Crystal	Symmetry	System	Method	Calculated band gap [eV]
HfSi₂N₄	P2₁/m	-	HSE06@PBE	3.58
Ta4Nb3C7	R3m	+2% biaxial strain in the (0001) plane, other dimensions held	DFT (PBEsol)	0.00
SnHfP₂I₂	Pm	-	DFT (PBE)	0.00
ScGe₂SbSe₅	P3m1	-	r2SCANh	1.16
InCuNaS₃	Imm2	-	r2SCAN meta-GGA	0.00
Rb₂GeSe₃	C2/m	-	PBE0@PBE	3.12
PtSr₂SeO₆	I4/m	-	HSE06@PBE	1.18
Zn₂HgSeTe₂	P3m1	4 GPa	DFT (PBEsol)	0.00